- LiIr(SO4)2 in C2/m: r²SCAN optical permittivity ε_opt 3.30, min. optical phonon freq. (Γ point) 110 cm⁻¹, maximum zone-center phonon frequency with LO-TO splitting 1333 cm⁻¹, lowest polar phonon frequency 132 cm⁻¹, static birefringence Δn(0) 0.97
- LaBeB in P-6m2: r²SCAN magnetic moment 0.05 μ_B/atom
- ZnInN in P4/nmm: r2SCAN+rVV10 spectral bandwidth of optical hyperbolicity 1.06 eV, C* (CIE L*C*h) 8, color coordinate L* 71, redness (a*) 6, yellowness (b*) 5, smallest principal plasma frequency ħω_p 1.32 eV
- CeCd2O2F4 in P-3m1: r2SCAN+rVV10 volumetric mass density 6.69 g cm⁻³, energy above the convex hull of competing phases 22 meV/atom, cohesive energy E_c 4.73 eV/atom